DFT results

| crystal | system | functional | remark | E_b (positive if bound) vs. interstitial H 5.8 Å into amorphous InGaZn₄O₇, E_F at the conduction band minimum of amorphous InGaZn₄O₇ [eV] |
|---|---|---|---|---|
| C_O + H near the interface of amorphous HfO₂ on amorphous InGaZn₄O₇ | 3.7 Å from interface 1 on the amorphous InGaZn₄O₇ side | HSE06 hybrid DFT | one site in one model; includes a wider rearrangement of the stack; an unsure charge correction; the passivant doesn't stay bonded at the defect; not checked against measurements | 1.02 |